Calculated properties

| formula | symmetry | functional | wavelength (dip in reflectance) [nm] | reflectance (dip in reflectance) [%] |
|---|---|---|---|---|
| Y4Rh2Zn | P4/mmm | DFT-r2SCAN | 520 | 32 |
| DyS2 | P4/nmm | DFT-r2SCAN | 440 | 13 |
| Cu$_2$Sc | No. 139 | DFT-r2SCAN | 720 | 43 |
| AlZn$_4$Ag | No. 216 | DFT-r2SCAN | 670 | 76 |
| AlAuCuTi | No. 216 | DFT-r2SCAN | 540 | 36 |
| AlRu$_5$Mg$_2$P$_2$ | No. 127 | DFT-r2SCAN | 420 | 35 |
| tetragonal Sc2RhPt | P4/mmm | DFT-r2SCAN | 420 | 24 |
| ordered Ta$_{1.5}$Nb$_{1.5}$Rh | No. 155 | DFT-r2SCAN | 600 | 63 |
| Pt$_3$MgSr$_2$Sb$_4$ | No. 115 | DFT-r2SCAN | 590 | 35 |
| NbNiRuZn | I-4m2 | DFT-r2SCAN | 400 | 53 |
| Ru$_5$Zr$_4$Ca | No. 123 | DFT-r2SCAN | 550 | 43 |
| Fe$_6$MnGe | No. 187 | DFT-r2SCAN | 690 | 55 |
| AlMgLa$_2$O$_6$ | No. 148 | DFT-r2SCAN | 580 | 4 |
| RuVGe | No. 164 | DFT-r2SCAN | 530 | 52 |
| Al$_3$Ga$_4$AuSr$_2$ | No. 115 | DFT-r2SCAN | 630 | 52 |
| IrMnHf$_2$ | No. 225 | DFT-r2SCAN | 610 | 49 |
| W$_5$V$_6$Ge | No. 71 | DFT-r2SCAN | 480 | 52 |
| SnGaSe$_2$ | No. 140 | r2SCAN+rVV10 | 480 | 29 |
| Ga$_2$PtCo | No. 123 | DFT-r2SCAN | 560 | 42 |
| CaMg6Zr | P-6m2 | DFT-r2SCAN | 620 | 53 |
| AlGa$_2$ZnCa | No. 119 | DFT-r2SCAN | 430 | 53 |
| Ru$_5$Y$_2$SiB$_2$ | No. 127 | DFT-r2SCAN | 540 | 40 |
| RhAl7 | Fm-3m | DFT-r2SCAN | 580 | 68 |
| Ca5LaMg6 | Immm | DFT-r2SCAN | 420 | 48 |
| Ga$_5$NiY | No. 123 | DFT-r2SCAN | 700 | 58 |
| Ti4C2SbSe | P-6m2 | DFT-r2SCAN | 420 | 35 |
| AlAuCu$_2$ | No. 123 | DFT-r2SCAN | 570 | 52 |
| IrV$_5$ | No. 65 | DFT-r2SCAN | 490 | 54 |
| Zr2WPt | P4/mmm | DFT-r2SCAN | 720 | 56 |
| SnAuAs$_2$ | No. 12 | DFT-r2SCAN | 530 | 54 |
| Zr$_3$CBi | No. 65 | DFT-r2SCAN | 440 | 40 |
| Sn$_2$PrLi | No. 63 | DFT-r2SCAN | 460 | 48 |